Task: estimate the r2SCAN+rVV10 result for a triclinic HfZrO4(110)/cubic Ir(111) junction (remark: an idealized interface; this method failed its lab check).
Answer: inverse interface capacitance with frozen ions -0.5 m²/F and added equivalent oxide thickness with frozen ions -0.2 Å

Q: What does r2SCAN+rVV10 give for a cubic TiC(100)/trigonal HfS2(0001) junction?
A: The shortest distance across is 2.81 Å and the interface dipole is -0.59 eV.

Task: estimate the r2SCAN+rVV10 with HSE06 band edges result for a trigonal Sm2O2Se(01-11)/β-SiB3(110) heterostructure (remark: 4f levels left out).
Answer: valence offset (film less substrate) -0.96 eV and conduction offset (film less substrate) -0.17 eV

Task: estimate the r²SCAN result for the F-terminated diamond(001)/Hf2Cu interface.
Answer: interface energy -2.33 J/m²

Q: What does r2SCAN+rVV10 with HSE06 band edges give for an orthorhombic SrBi2Ta2O9(100)/rock-salt NaH(100) heterostructure?
A: The valence offset (film less substrate) is -0.81 eV and the conduction offset (film less substrate) is -1.97 eV.

Q: What does r2SCAN with HSE06 band edges give for Y5Si3 on Si(001), with segregated Au (remark: this method failed its lab check)?
A: The electron barrier is 0.23 eV and the hole barrier is 0.89 eV.

Q: What does r2SCAN with HSE06 band edges give for the AlAs(110)/Ni3Sb interface (remark: this method failed its lab check)?
A: The electron barrier is 0.84 eV and the hole barrier is 1.15 eV.

Task: estimate the r²SCAN result for the N-terminated diamond(001)/Mo interface.
Answer: interface energy 2.80 J/m²